Simulation summary

Fe4CoNi (space group P2/m)
functional: HSE12s
remark: doubtful: the cell and its end members may not have kept one structure
energy relative to the composition-weighted average of Fe2Co and Fe2Ni in their I4/mmm forms: -8.942 meV atom⁻¹